DFT results

- TaCo4Ag in F-43m, neutral antisite Ag on the Co sublattice (Ag_Co), 24 atoms/cell: DFT-PBEsol mean outward shift of the defect site's first shell of neighbours 0.089 Å, largest shift of a host atom 0.126 Å
- Ba2Pd4GaSb3 in P-4m2, neutral Ba vacancy (V_Ba), 30 atoms/cell: DFT (r2SCAN) mean outward shift of the defect site's first shell of neighbours -0.030 Å, largest shift of a host atom 0.136 Å
- HfMoSi4 in P4/mmm, neutral Si vacancy (V_Si) (14-fold site), 24 atoms/cell: DFT (r2SCAN) mean outward shift of the defect site's first shell of neighbours -0.017 Å, largest shift of a host atom 0.163 Å
- AgSn2InTe4 in P2/m, neutral Ag vacancy, 32-atom cell: DFT (r2SCAN) mean outward shift of the defect site's first shell of neighbours 0.054 Å, largest shift of a host atom 0.083 Å